formula & symmetry & system & theory & remark & result \\
\hline
NiAl & Pm-3m & free-standing 3.04 nm thick (110) film, 15 atomic layers, with 8.6 H atoms/nm² adsorbed in an ordered layer on the top face & RPBE on rescaled r2SCAN geometries & this method missed its lab check on elements' work functions & (Φ_top + Φ_bottom)/2 4.45 eV \\
amorphous multicomponent oxide with In, Ga and Zn cations in a mole ratio of 3:1:2 & - & In atom (bonded to 6 O at 2.10 to 2.38 Å), defect-free, quenched sample 4 & HSE06 on r2SCAN geometries & such values missed their lab check, which had only other elements; a learned potential made the glass & nuclear quadrupole interaction constant C_Q(¹¹⁵In) -259 MHz \\
am-InGaZnO4 & - & Ga atom (bonded to 4 O; 2.46 Å from the defect) at interstitial H (charge -1; as a hydroxyl; nearest metals Ga at 2.5 Å, Ga at 2.7 Å, In at 2.8 Å, Ga at 3.2 Å and Zn at 3.2 Å) & LAK on r2SCAN geometries & such values missed their lab check; a learned potential made the glass; it may ionize in a larger cell; metals trap two of the electrons, and in HSE06 such forms are almost never as stable as charge +1; includes a lasting rearrangement of the glass & ⁷¹Ga quadrupole coupling C_Q (eQV_zz/h) 14.3 MHz \\
Pca21-phase ZrO2 doped with 3.12% Y and 3.12% Ga (cation-site basis) and containing 1.56% compensating O vacancies (O-site basis) & - & stress-free, one quasi-random Zr30YGaO63 cell, single domain, axis 1 the long one and 3 along the polarization as counted from fluorite & HSE06 & not checked against measurements & piezoelectric modulus d33 -1.0 pm/V; piezoelectric modulus d31 -3.5 pm/V; piezoelectric modulus d32 -2.4 pm/V; piezoelectric modulus d15 -2.8 pm/V; piezoelectric modulus d24 9.3 pm/V; film piezoelectric modulus d33,f under substrate clamping, along c -2.69 pm/V \\